| Compound | Symmetry | Case | Functional | Remark | Substitution energy E_sub [eV] |
|---|---|---|---|---|---|
| Cu3Au-type Pd3Sn | - | Fe dopant on a Pd site (Fe_{Pd}), 1 in every 24 substituted | AM05 | doubtful: it includes the strain energy of another functional's geometry | 1.1 |
| Mn3Co | Fm-3m | Cu substituting for Mn (next to 8 Mn), 1 in 24 | PET-OMat-S (machine-learned potential) | - | 0.7 |
| chalcopyrite zinc germanium arsenide | I-42d | Ta dopant on a Ge site (Ta_{Ge}), 1 in every 8 substituted | DFT-r2SCAN | - | 1.1 |
| Zr2Ta2MoC5 | Imm2 | Ge substituting for C (site 2 of 5), 1 in 15 | DFT-HSE06 | - | 2.2 |